Simulation summary

Task: estimate the DFT (r2SCAN) result for Ba<sub>2</sub>Pt(11-20) surface in R-3m, no. 166 (film thickness 9.0 Å).
Answer: calculated band gap 0.0 eV

Task: estimate the DFT (r2SCAN) result for a neutral Hf-site vacancy (VHf) (next to 2 Al and 8 Ge) in Hf<sub>4</sub>AlGe<sub>7</sub> in C2, no. 5 (48-atom supercell).
Answer: mean outward shift of the defect site's first shell of neighbours -0.117 Å and largest shift of a host atom 0.190 Å

Task: estimate the DFT (LDA) result for ZrMnZn4 in F-43m.
Answer: bulk modulus 146 GPa

Q: What does hybrid DFT (HSE06) give for MgAl<sub>2</sub>GeN<sub>4</sub>(100) surface in I-42m, no. 121 (film thickness 11.3 Å)?
A: The calculated smallest direct gap is 0.898 eV.

Task: estimate the AM05 result for a neutral Se interstitial in K3BiAs6Se12 in P-3 (44-atom cell, from the pure elements) (remark: doubtful: it includes the strain energy of another functional's geometry).
Answer: defect formation energy 0.6 eV

Q: What does HISS give for a sheet of MgV2O2F8 in C2/m (2 layers)?
A: The ionization energy is 12.0 eV.

Task: estimate the SevenNet-l3i5 (machine-learned potential) result for UOS in P4/nmm.
Answer: energy of formation -2.4 eV/atom

Q: What does r2SCAN+D3(BJ) give for HfZrVTeSe<sub>5</sub> in P1, no. 1?
A: The net moment is 0.1 μB/atom.

Q: What does hybrid DFT (HSE06) give for the (100) surface of HfZrSn in Pnma (11.7 Å film)?
A: The work function is 3.7 eV.

Task: estimate the HISS+SOC result for the (010) surface of SrMg2O3 in Immm (6.2 Å film).
Answer: calculated band gap 4.0 eV

Q: What does hybrid DFT (HSE06) give for As substituting for Ag in L12 Pt3Ag in Pm-3m (1 in 8)?
A: The density of states within about 0.4 eV of the Fermi level is 0.632 states/eV per atom.

Q: What does DFT (r2SCAN) give for a substitutional Ge impurity at the As site (GeAs) in Ti<sub>4</sub>AuAsN<sub>2</sub> in P-6m2, no. 187 (1 of 4 replaced)?
A: The substitution energy is 0.7 eV.

Q: What does DFT (r2SCAN) give for CdZn<sub>3</sub>Se<sub>3</sub>Te(11-20) surface in P3m1, no. 156 (film thickness 6.2 Å)?
A: The electron affinity is 3.5 eV.

Task: estimate the HISS result for the (110) surface of ZnV2O6 in Amm2 (5.6 Å film).
Answer: ionization energy 9.4 eV

Q: What does DFT (PBEsol) give for NbReS<sub>2</sub>Te<sub>2</sub>(110) surface in Imm2, no. 44 (film thickness 10.2 Å)?
A: The density of states within about 0.2 eV of the Fermi level is 0.460 states/eV per atom.

Task: estimate the r2SCAN+SOC result for a substitutional In impurity at the Ga site (InGa) (next to 4 Sb) in Ga<sub>4</sub>Al<sub>2</sub>AsSb<sub>5</sub> in P1, no. 1 (1 of 12 replaced) (remark: doubtful: it includes the strain energy of another functional's geometry).
Answer: substitution energy 0.1 eV

Q: What does HSE12s give for PdAu<sub>2</sub>Sn<sub>6</sub> in C2/m, no. 12?
A: The density of states within about 0.2 eV of the Fermi level is 0.345 states/eV per atom.

Q: What does optB86b-vdW give for a (010)-oriented slab of Pt<sub>5</sub>In (approximately 8 Å thick, {110} in cubic notation)?
A: The work function is 5.4 eV.

Task: estimate the r2SCAN+SOC result for the (11-20) surface of Y4PtZn2Al in R-3m (7.5 Å film).
Answer: work function 3.6 eV

Q: What does DFT (PBEsol) give for Y<sub>2</sub>Zr<sub>2</sub>N<sub>3</sub>(001) surface in C2/m, no. 12 (film thickness 11.1 Å)?
A: The surface energy is 1.9 J/m2.

Q: What does DFT (PBEsol) give for VSn<sub>2</sub>(0001) surface in P6<sub>4</sub>22, no. 181 (film thickness 7.3 Å)?
A: The mean distance to the nearest neighbour is 2.817 Å, the distance between the film's outermost nuclei is 5.165 Å and the shortest distance between two atoms is 2.721 Å.

Task: estimate the DFT (r2SCAN) result for K<sub>2</sub>H<sub>2</sub>SeS in P1, no. 1 (remark: doubtful).
Answer: hole mass (harmonic mean over directions) 3.629 m_e

Q: What does DFT (r2SCAN) give for FeCoNi<sub>2</sub>(11-20) surface in P-3m1, no. 164 (film thickness 6.2 Å)?
A: The mean distance to the nearest neighbour is 2.391 Å, the distance between the film's outermost nuclei is 5.048 Å and the shortest distance between two atoms is 2.296 Å.

Task: estimate the BLYP+SOC result for the (010) surface of Rh4NiZn in C2/m (3.9 Å film) (remark: doubtful).
Answer: density of states within about 0.2 eV of the Fermi level 1.927 states/eV per atom